Calculated properties

With r²SCAN with HSE06 band edges, we obtain for the point defect $\mathrm{F_{O}}$ in double perovskite Sr$_2$CaWO$_6$ (P2$_1$/c) (4e (0.27, 0.73, 0.45)) (remark: further charges may be stable) an emission FWHM at room temperature for hole capture in charge state 0 of 0.72 eV.

With HSE06, we obtain for Sm on Zr's site in monoclinic ZrO2 (P21/c) (remark: 4f levels left out) a (1+/1-) thermodynamic transition level above the valence band edge of 0.64 eV and a (1+/1-) thermodynamic transition level below the conduction band edge of 4.56 eV.

Calculations on the (111) face of thortveitite (Sc$_2$Si$_2$O$_7$) (O termination above ScO) with r2SCAN yield a surface energy of 1.26 J m⁻².

Calculations on a random mixed crystal of Ga$_x$Ru$_{1-x}$P (x = 0.633) (F$\bar{4}$3m) with r2SCAN yield an average Ga–P bond length of 2.37 Å and an average Ru–P bond length of 2.26 Å.

With r2SCAN, we obtain for the $\mathrm{V_{Ge}}$–$\mathrm{Sb_{Ge}}$ complex in Ge a pairing energy for $\mathrm{Sb_{Ge}}^{1+}$ + $\mathrm{V_{Ge}}^{2-}$ → ($\mathrm{Sb_{Ge}}$-$\mathrm{V_{Ge}}$)$^{1-}$ (positive means attraction) of 1.18 eV, a pairing energy for $\mathrm{Sb_{Ge}}^{1+}$ + $\mathrm{V_{Ge}}^{3-}$ → ($\mathrm{Sb_{Ge}}$-$\mathrm{V_{Ge}}$)$^{2-}$ (positive means attraction) of 1.41 eV and a pairing energy for $\mathrm{Sb_{Ge}}^{1+}$ + $\mathrm{V_{Ge}}^{4-}$ → ($\mathrm{Sb_{Ge}}$-$\mathrm{V_{Ge}}$)$^{3-}$ (positive means attraction) of 1.56 eV.

Calculations on monoclinic N6 Sc5 Y1 (C2/m) with r²SCAN with HSE06 band edges yield a p-type pinning level above the valence band edge of -0.11 eV and an n-type pinning energy below the conduction band minimum of -2.26 eV.

Calculations on the (001) face of orthorhombic Ba1 Cu2 Te2 (Pnma) (CuTe termination above Cu, from the bulk band edges) with r²SCAN+rVV10 yield an electron affinity of 3.60 eV.

With r2SCAN, we obtain for the (110) face of orthorhombic Cl3 Gd2 N1 (Pbcn) (half a layer of Cl termination above Cl, pattern: 1 of 2 that end so) an outward displacement of the outermost Cl atoms relative to the slab centre of -0.23 Å.

With r2SCAN, we obtain for the (021) face of orthorhombic Al5 Ge5 V2 (Cmcm) (Al termination above Ge, Al and Ge and, on the other side, Ge termination above Al and Al) an average surface energy of 1.01 J m⁻² and a mean tensile surface stress τ (in-plane average) of 2.0 N/m.

With r2SCAN, we obtain for the point defect $\mathrm{V_{Zr}}^{0}$ in cubic Al16 Rh7 Zr6 (Fm$\bar{3}$m) (at the Zr-rich extreme) a formation energy of 3.35 eV.

With r²SCAN with HSE06 band edges, we obtain for Sn vacancy in inverse spinel Zn2SnO4 (Imma) (remark: further charges may be stable) a number of unpaired electrons per defect of charge +1 of 1, a number of unpaired electrons per defect of charge 0 of 2, a number of unpaired electrons per defect of charge -2 of 2, a number of unpaired electrons per defect of charge -3 of 1 and a number of unpaired electrons per defect of charge -4 of 0.00.

With HSE06, we obtain for a substitutional Er impurity at the Sn site in 2H-tin disulfide (remark: further charges may be stable; 4f levels left out) a (1+/1-) thermodynamic transition level above the valence band edge of 0.39 eV and a (1+/1-) thermodynamic transition level below the conduction band edge of 1.93 eV.

With r2SCAN, we obtain for the (1 0 0) surface of L21 SmCu2In (SmIn termination above 2 Cu) a work function φ of 3.51 eV.

With r²SCAN+rVV10 with HSE06 band edges, we obtain for Cr on Sb's site in Ag3SbSe4 (Pmn21) a number of unpaired electrons per defect of charge +1 of 0.00, a number of unpaired electrons per defect of charge 0 of 1 and a number of unpaired electrons per defect of charge -1 of 2.

Calculations on the point defect $\mathrm{V_{Be}}$ in tetragonal Be1 S5 Zn4 (I$\bar{4}$m2) (growth conditions giving the lowest defect formation energy) with r²SCAN with HSE06 band edges yield a formation energy with the Fermi level at midgap of 0.33 eV.

With r²SCAN+rVV10, we obtain for the (111) face of antifluorite Rb$_2$Se (Fm$\bar{3}$m) (Rb termination above Se) an outward displacement of the outermost Rb atoms relative to the slab centre of 0.00 Å.